{"formula": "clean W(110) compared with amorphous SiO2 with an OH density of 4.1 nm⁻²", "case": "initial uptake of (cyclopentadienyl)tris(dimethylamido)hafnium after the inhibitor 2,2,6,6-tetramethyl-3,5-heptanedione (enol) (100 Pa; a layer with a one-molecule gap in each cell wherever it stays), at 10 Pa precursor", "xc": "transition-state theory on r²SCAN+rVV10 (no better than guessing on published processes)", "remark": "this method missed its lab check on sticking probabilities; first steps on ideal surfaces, not a film's selectivity; one patch of a glass that a learned potential made; the slab has a lower form; this approach missed its lab check on selectivity; uptake on SiO2 is rough; uptake on W(110) may be too high", "orders of magnitude by which uptake on W(110) is faster than on SiO2 at 150 °C": 0.0, "orders of magnitude by which uptake on W(110) is faster than on SiO2 at 250 °C": 0.6}